bare Mo(110), W atom (in C10H24N3W; bonded to 3 N, and to Mo of the surface) of reacted W(NtBu)2(NMe2)2 (split into C10H24N3W (on Mo) and C2H6N (on Mo)), coverage 0.65 per nm² | PBEsol ΔSCF on r²SCAN+rVV10 geometries (remark: not checked against measurements; other products may be lower; less sure for a transition metal in a compound) | core-level W 4f7/2 binding-energy shift (relative to W bonded to 4 N in gaseous W(NtBu)2(NMe2)2, after adding the adsorbate-free surface's work function): -1.29 eV
pristine α-quartz SiO2(0001) reconstructed to close the surface with siloxane bridges, reaction H2 → H* + H* (dissociative adsorption), 1.44 nm² cell | HSE06-D3(BJ)//r²SCAN+rVV10 (remark: not checked against measurements) | E_ads before reaction (negative = bound): -0.06 eV | reaction energy referenced to the separated reactants, for the most favourable site found: 0.29 eV
a-GaZnO (Ga:Zn = 1:5), O atom (bonded to 1 Ga and 2 Zn; 2.87 Å from the defect) at an O vacancy (charge 0; the missing O was bonded to 1 Ga and 3 Zn; nearest metals Zn at 1.5 Å, Zn at 1.6 Å, Zn at 1.6 Å, Ga at 2.6 Å and Zn at 3.2 Å) | LAK on r²SCAN geometries (remark: such values missed their lab check; a learned potential made the glass; the sign means little, as η is near 1) | ¹⁷O QCC (C_Q): 4.61 MHz
polar orthorhombic (Pca21) Hf0.5Zr0.5O2 with Al on 6.25% of the cation sites and P on 6.25% of the cation sites, stress-free, one quasi-random Hf14Zr14Al2P2O64 cell, single domain, axis 1 the long one and 3 along the polarization as counted from fluorite | r²SCAN+rVV10 (remark: not checked against measurements; uncertain, as one strain is very soft; functionals disagree widely) | piezoelectric tensor component d33: 0.2 pm/V